Simulation summary

Calculations on AuSnTe (space group P213) with r²SCAN+rVV10 yield a reflectance (450 nm) of 57 %, a reflectance (550 nm) of 58 %, a reflectance (633 nm) of 55 % and a reflectance (650 nm) of 54 %.

With r²SCAN, we obtain for FeTiP (space group Pnma, #62) a plasma frequency of 2.20 eV, a rms Fermi velocity of 2.02 ×10⁵ m/s, a resistivity times mean free path of 22.6 ×10⁻¹⁶ Ω m², a lowest plasma frequency of 1.91 eV, a highest plasma frequency of 2.40 eV and a resistivity times mean free path along best axis of 19.1 ×10⁻¹⁶ Ω m².

With r²SCAN, we obtain for Hf2Mn3Si (space group P63/mmc) a sizes of spin moments (with spin-orbit coupling, Hf) of 0.29 μB and a net spin moment (with spin-orbit coupling) of 1.46 μB per formula unit.

With r²SCAN+rVV10, we obtain for Be2Tl3NaCl8 (space group P-3m1, #164) a mean electron effective mass of 0.70 electron masses.

Calculations on SrPt2In (space group R-3m) with r²SCAN yield an electrons per atom (filled shells, Pt 5d) of 9.2, a band centre from the Fermi level (filled shells, Pt 5d) of -2.84 eV, an electrons per atom (filled shells, In 5s) of 1.3, a band centre from the Fermi level (filled shells, In 5s) of -6.22 eV, an electrons per atom (filled shells, In 5p) of 2.3 and a band centre from the Fermi level (filled shells, In 5p) of -3.20 eV.

With r²SCAN+rVV10, we obtain for GaY8Ge3Se4 (space group R-3m, #166) a mean Bader charge (Y) of 1.73 e, a mean Bader charge (Ga) of -1.81 e, a mean Bader charge (Ge) of -2.03 e and a mean Bader charge (Se) of -1.48 e.

With r²SCAN, we obtain for Os6Yb4O19 (space group I23, #197) a volume of 12.2 Å³ per atom.

Calculations on K2TlInSe4 (space group I-4) with r²SCAN+rVV10 yield a nearest neighbours (In–Se) of 2.58 Å, a nearest neighbours (Tl–Se) of 2.66 Å and a nearest neighbours (K–Se) of 3.24 Å.

With r²SCAN, we obtain for MnRu2As (space group Fm-3m) an electrons per atom (filled shells, As 4p) of 3.4 and a band centre from the Fermi level (filled shells, As 4p) of -5.92 eV.

With r²SCAN+rVV10, we obtain for HgLiKSe2 (space group C2/m, #12) a mean electron effective mass of 0.19 electron masses.

Calculations on MnCs2S2 (space group Ibam, #72) with r²SCAN+rVV10 yield an electrons per atom (filled shells, Cs 5p) of 6.0, a band centre from the valence band top (filled shells, Cs 5p) of -8.72 eV, an electrons per atom (filled shells, Mn 3d) of 5.4, a band centre from the valence band top (filled shells, Mn 3d) of -2.16 eV, an electrons per atom (filled shells, S 3p) of 5.2 and a band centre from the valence band top (filled shells, S 3p) of -1.96 eV.

With r²SCAN, we obtain for Nd3BeCrS7 (space group P63) (remark: 4f levels left out) an energy above hull of 32 meV/atom, a density of 4.64 g/cm³ and a net moment without 4f moments of 0.00 μB per formula unit.

With r²SCAN+rVV10, we obtain for TaCuPS5 (space group P-1, #2) a hole density of states mass of 3.3 m_e, an effective density of valence states at 300 K of 1.5e+20 per cm³ and a distance to the next valence band of 0.23 eV.

With r²SCAN, we obtain for ScGeNbO6 (space group P4_2nm, #102) a hole mass (in the ab plane) of 1.8 m_e and a hole mass (along c) of 2.3 m_e.

Calculations on GaBa2AsO (space group P2_1/m, #11) with r²SCAN+rVV10 shifted to the HSE06 gap yield a refractive index at long wavelengths of 3.25, an electronic permittivity of 10.5, a refractive index at 589 nm of 3.10, a birefringence at long wavelengths of 0.651, a birefringence at 589 nm of 1.029 and an onset of direct absorption at 1 per μm of 0.50 eV.

Calculations on UPdPbO6 (space group P-31c, #163) with r²SCAN yield a mean electron effective mass of 2.80 electron masses.

Calculations on RhRuNiCr (space group Pmmm, #47) with r²SCAN yield a shear modulus of 117 GPa, a Young's modulus of 293 GPa, a Poisson ratio of 0.25, a density of 10.1 g/cm³, a hydrostatic bulk modulus of 195 GPa and a universal anisotropy index of 0.57.

With r²SCAN, we obtain for Ag8GaAl2 (space group C2/m) a nearest neighbours (Ag–Al) of 2.73 Å and a nearest neighbours (Ag–Ga) of 2.78 Å.

Calculations on Ga3Sn5F19 (space group I4cm) with r²SCAN yield a mean electron effective mass of 1.70 electron masses.

With r²SCAN+U, we obtain for Fe3O10Te3Cl (space group P2_1/c, #14) a theoretical least direct gap of 2.33 eV and a theoretical band gap with spin-orbit coupling of 2.32 eV.

Calculations on TiAgO3 (space group P-1, #2) with r²SCAN yield a shear modulus of 44.3 GPa, a Young's modulus of 117 GPa, a Poisson ratio of 0.33, a density of 5.47 g/cm³, a hydrostatic bulk modulus of 96.7 GPa and a universal anisotropy index of 1.9.

Calculations on Sn6Rh4La (space group I-42m, #121) with r²SCAN yield a field gradient Vzz (La) of 17.1 ×10²¹ V/m², a field gradient's asymmetry (La) of 0.00, a quadrupole coupling size (La) of 85.0 MHz, a highest NQR line (La) of 18.2 MHz, a field gradient Vzz (Rh) of -4.25 ×10²¹ V/m² and a field gradient's asymmetry (Rh) of 0.00.

With r²SCAN, we obtain for WTa4Hf (space group C2/m, #12) a unscreened plasma energy of free electrons of 6.14 eV, a least unscreened plasma energy over polarisations of 5.28 eV, a lowest plasmon of 21.44 eV, a plasmonic quality −ε1/ε2 at 633 nm of 0.32, a sunlight absorbed by an opaque piece of 36 % and a daylight through a 10 nm film of 32 %.

Calculations on ScMg2TiCu4 (space group P4/mmm) with r²SCAN yield a reflectance (450 nm) of 43 %, a reflectance (550 nm) of 48 %, a reflectance (633 nm) of 51 % and a reflectance (650 nm) of 52 %.

Calculations on C20H16Br2CuN8S2 (space group P-1, #2) with r²SCAN+rVV10 yield an electrons per atom (filled shells, H 1s) of 0.7, a band centre from the valence band top (filled shells, H 1s) of -5.77 eV, an electrons per atom (filled shells, S 3p) of 3.8, a band centre from the valence band top (filled shells, S 3p) of -4.37 eV, an electrons per atom (filled shells, Br 4p) of 5.6 and a band centre from the valence band top (filled shells, Br 4p) of -1.26 eV.

Calculations on Zr5AuZn4 (space group P4/mmm) with r²SCAN yield a nearest neighbours (Zr–Zn) of 2.87 Å and a nearest neighbours (Zr–Au) of 2.97 Å.

With r²SCAN, we obtain for InLiSiO4 (space group Pnma, #62) a shear modulus of 63.8 GPa, a Young's modulus of 161 GPa, a Poisson ratio of 0.26, a density of 4.60 g/cm³, a hydrostatic bulk modulus of 112 GPa and a universal anisotropy index of 0.09.

Calculations on PuPbCs2Se4 (space group P2/m, #10) with r²SCAN+rVV10 yield a hole mass (at 5° from a) of 0.53 m_e, a hole mass (along b) of 1.1 m_e and a hole mass (at 5° from the normal to the ab plane) of 3.1 m_e.

With r²SCAN+U+rVV10, we obtain for TlMnCl4 (space group Cccm) a sizes of spin moments (with spin-orbit coupling, Mn) of 3.75 μB.

Calculations on ordered Cs0.5Na1.5TlI3 (space group C2/m, #12) with r²SCAN+rVV10 yield a field gradient Vzz (Cs) of -5.63 ×10²¹ V/m², a field gradient's asymmetry (Cs) of 0.47, a quadrupole coupling size (Cs) of 0.467 MHz, a highest NQR line (Cs) of 0.098 MHz, a field gradient Vzz (Tl) of -3.34 ×10²¹ V/m² and a field gradient's asymmetry (Tl) of 0.12.

Calculations on La2S3O12 (space group C2/c, #15) with r²SCAN yield an electron density of states mass of 17 m_e, an effective density of conduction states at 300 K of 1.7e+21 per cm³, a distance to the next conduction band of 0.00 eV, a hole mass of 12 m_e, a hole density of states mass of 14 m_e and an effective density of valence states at 300 K of 1.3e+21 per cm³.

Calculations on Mo2NiK2O8 (space group Cmce, #64) with r²SCAN+U yield a hole mass (along c) of 19 m_e and a hole mass (along a) of 37 m_e.